According to r²SCAN, CaCd$_3$ (P6$_3$/mmc) has a ΔE$_f$ of -0.3 eV per atom. In the lab, CaCd3 (phase not stated) shows a formation enthalpy of -30 kcal/mol, or -0.325 eV/atom (298 K).
According to r2SCAN+rVV10, CaAgI3 (R-3c) has a volume per atom of 38 Å³ per atom.
At the r2SCAN+rVV10 with independent particles and HSE06's gap level, Sr2Sb2O2Se3 (C2/m) shows a high-frequency dielectric constant ε$_∞$ in the independent-particle approximation of 10.45, a difference in optical absorption threshold between polarizations of 1.11 eV, a theoretical maximum solar cell efficiency for a film 500 nm thick of 27.4 % and an absorption coefficient at 589 nm of 25.49 per μm.
According to r2SCAN+U, Li$_2$VO$_3$ (C2/m) has a calculated density of 3.66 g/cm3 and an E$_{hull}$ (compound itself excluded from the hull) of 30 meV atom⁻¹.
At the r²SCAN level, Ca4Si3O9(OH)2 (Ama2) shows an electronic contribution to the dielectric constant of 2.75, a wavenumber of the lowest optical phonon at the Γ point of 52 cm^-1, a highest optical phonon frequency for q → 0 including the nonanalytic term of 3767 cm^-1 and an average frequency of the IR-active modes of 205 cm^-1.
At the r2SCAN, harmonic level, PdAg$_{15}$H$_2$ (I4/mmm) (element: H) shows a 1D u$_{rms}$(H) at 298 K (r2SCAN) of 0.228 angstrom.
According to HSE06, V$_2$Te$_4$O$_{13}$ (P2$_1$/c) has a computed minimum vertical gap between the valence and conduction bands of 3.73 eV.
According to r²SCAN, RbAc$_2$CuSeS$_3$ (Cmcm) has a volume per atom of 30 Å³ per atom.
At the r2SCAN+rVV10 level, TlTe (I4/mcm) shows a net magnetization of 0.0 μB per atom.
According to r2SCAN+rVV10, CaAg$_2$Cl$_4$ (Cmmm) has a ΔE$_f$ of -1.6 eV per atom.
At the HSE06 level, CsNb(PO$_4$)$_2$ (C2/m) shows a computed band gap of 4.3 eV.
According to r2SCAN+rVV10, Fe$_3$Rh$_2$Ge (P-3m1) has a degree of spin polarization of the current of 87 %, an rms Fermi velocity of 5.38 10⁵ m/s, a lowest Drude plasma frequency in any crystal direction of 3.31 eV, a resistivity–mean free path product of 15.9 10⁻¹⁶ Ω m², a resistivity times electron mean free path along the axis where the product is smallest of 13.1 10⁻¹⁶ Ω m² and a ρλ along the worst axis of 27.2 10⁻¹⁶ Ω m².